Simulation summary

monoclinic zirconium oxide, silver atom occupying a zirconium lattice site, charge -2, spin 1/2, about C1 symmetry, nucleus: Zr with 7 O at 1.99 to 2.28 Å, 3.71 Å from the atom with the most spin / PBEsol on HSE06 geometries (remark: hardly checked against measurements for such a metal; the isotropic part lacks core polarization) / ⁹¹Zr dipolar hyperfine term T (A∥ = a<sub>iso</sub> + 2T): -1.49 MHz